First-principles data

Task: estimate the DFT-LDA result for cubic SnAgCoMn (space group F-43m, cubic) (+0.8% uniaxial strain along [111]).
Answer: average volume per atom 14.5 Å^3/atom